First-principles data

crystal & symmetry & system & functional & largest atomic spin magnetic moment [μ_B] \\
\hline
potassium nickel oxide K$_{2}$NiO$_{2}$ & I4/mmm, tetragonal & (110) surface, 11.1 Å thick film & HSE & 1.475 \\